Simulation summary

We ran RPBE on Ag6HgIn [Amm2] (remark: on (011)) and found that its potential of zero charge in RPBE is -0.55 V and its double layer's capacitance in RPBE is 16.1 μF/cm².